Calculated properties

According to PBE, ordered AlAs0.6Sb0.4 (Imm2) has an effective mass of electrons of 0.35 m_0.